AlO4Sb(110) slab (space group I41md, No. 109)
functional: r2SCAN+rVV10
surface energy γ: 1.74 J/m2